1. Sr16Ru15O48 in P-1: DFT-r2SCAN elastic constant (C24) 2.2 GPa, elastic constant (C25) -3.6 GPa, elastic constant (C26) -0.5 GPa, elastic constant (C34) 1.7 GPa, elastic constant (C35) -2.1 GPa, elastic constant (C36) 9.6 GPa
2. Cu7Ge3 in C2/m: DFT-r2SCAN elastic constant (C46) -4.3 GPa
3. Ba4SrAu4 in C2/m: DFT-r2SCAN elastic constant (C46) -3.5 GPa
4. MgPd2Si2 in Fmmm: DFT-r2SCAN elastic constant (C44) 14.7 GPa, elastic constant (C55) 18.0 GPa, elastic constant (C66) 30.1 GPa
5. LaIrO3 in Pnma: DFT-r2SCAN elastic constant (C44) 32.0 GPa, elastic constant (C55) 113 GPa, elastic constant (C66) 59.4 GPa
6. C16H26Cl4N2O8Pt in P-1: r²SCAN+rVV10 elastic constant (C11) 25.6 GPa, elastic constant (C12) 15.0 GPa, elastic constant (C13) 11.9 GPa, elastic constant (C22) 31.6 GPa, elastic constant (C23) 14.0 GPa, elastic constant (C33) 38.4 GPa
7. Gd3Bi2O8 in Cm: DFT-r2SCAN elastic constant (C11) 207 GPa, elastic constant (C12) 92.5 GPa, elastic constant (C13) 91.4 GPa, elastic constant (C22) 150 GPa, elastic constant (C23) 68.3 GPa, elastic constant (C33) 181 GPa
8. PdZn15 in P-6m2: DFT-r2SCAN elastic constant (C11) 156 GPa, elastic constant (C12) 71.2 GPa, elastic constant (C13) 82.2 GPa, elastic constant (C33) 163 GPa, elastic constant (C44) 63.7 GPa